Calculated properties

Formula & Case & Method & Remark & Result \\
\hline
interstitial O$_{2}$ molecule in amorphous In-Ga-Zn oxide (In:Ga:Zn = 1:3:6) & site by a void, relaxed structure for q = 0: triplet O$_{2}$, zero metal coordination on each O & HSE06 & a learned potential made the glass; not checked against measurements, and a related check on crystals missed; one site in one model & (0/2−) defect level below the bottom of the conduction band 0.51 eV; (0/−) defect level below the bottom of the conduction band 0.30 eV; (−/2−) defect level below the bottom of the conduction band 0.72 eV \\
amorphous InGaZnO4 & O atom (bonded to 1 In, 1 Ga and 1 Zn; to 1 In, 1 Ga and 2 Zn without the defect; 2.40 Å from the defect) at an O vacancy holding two H (charge 0; as two H on metals; the missing O was bonded to 1 In, 1 Ga and 1 Zn; nearest metals Ga at 1.9 Å, Zn at 2.3 Å, In at 2.5 Å, Ga at 2.8 Å and Ga at 3.1 Å) & r2SCAN & such values missed their lab check; a learned potential made the glass; includes a lasting rearrangement of the glass & NQCC C_Q for ¹⁷O 5.31 MHz; η$_{Q}$ 0.20 \\
amorphous SiO$_{2}$ containing one OH for every six silicon atoms (simulated as Si$_{36}$O$_{75}$H$_{6}$) & one CH4 molecule, at the transition state in the bottleneck of one simulation cell, centered 0.54 Å from the nearest atom of the unperturbed glass, shortest contact H···O 2.27 Å & r²SCAN+rVV10 & the glass is a bond-switching model & 7th highest harmonic eigenfrequency of the guest with the glass immobilised 1330 cm⁻¹; 8th highest harmonic eigenfrequency of the guest with the glass immobilised 1320 cm⁻¹; 9th highest harmonic eigenfrequency of the guest with the glass immobilised 1320 cm⁻¹; 10th highest harmonic eigenfrequency of the guest with the glass immobilised 360 cm⁻¹; 11th highest harmonic eigenfrequency of the guest with the glass immobilised 310 cm⁻¹; 12th highest harmonic eigenfrequency of the guest with the glass immobilised 250 cm⁻¹ \\
amorphous GaZnO_x (Ga/Zn = 1/1) & O atom (neighbours Ga at 1.84 Å (which has 3 O), Ga at 1.84 Å (4 O), Zn at 1.98 Å (4 O); 2.98 Å from the defect) at an O vacancy (charge +1; the missing O was bonded to 1 Ga and 2 Zn; nearest metals Ga at 1.7 Å, Zn at 2.0 Å, Zn at 2.1 Å, Zn at 2.9 Å and Zn at 3.8 Å) & r2SCAN & not checked against measurements; a learned potential made the glass; this form is never the stable one in HSE06 & isotropic component of the ¹⁷O hyperfine tensor -52.2 MHz; smallest-magnitude principal component of the oxygen-17 hyperfine interaction -40.7 MHz; ¹⁷O hyperfine coupling A$_{yy}$ (intermediate-magnitude principal value) -41.2 MHz; ¹⁷O hyperfine principal value (largest in magnitude) -74.6 MHz \\